compound; space group; functional; theoretical direct band gap [eV]; theoretical Eg (with SOC) [eV]
AlMgLa3S7; P63; HSE06; 3.64; 3.31
HgAg2GeS4; Pc; HSE06; 1.53; 1.52